Calculations on TaSiC2 (P-4m2) with vdW-DF2 yield a lowest optical phonon frequency at Γ (imaginary shown as negative) of 207.2 cm^-1.